First-principles data

At the DFT-r2SCAN level, BaCu2Ge2 (I4/mmm) shows a density of 6.78 g/cm³, an energy above competing phases of 37 meV/atom, a cohesive energy of 3.86 eV/atom and a states at Fermi level of 0.37 per eV per atom. According to r2SCAN+U, cesium potassium iron fluoride (Cs2KFeF6) (No. 123) has a largest atomic moment of 4.02 μB, a magnetisation of 0.00 T and a lead of parallel spins over the best other order of -21 meV per magnetic atom. At the DFT-r2SCAN level, Sr2HfTiO6 (P21/c) shows a magnetic moment of 0.00 μB/atom. At the DFT-r2SCAN level, gadolinium ytterbium tin nitride (GdYb2SnN) (No. 123) shows a calculated band gap of 0.00 eV.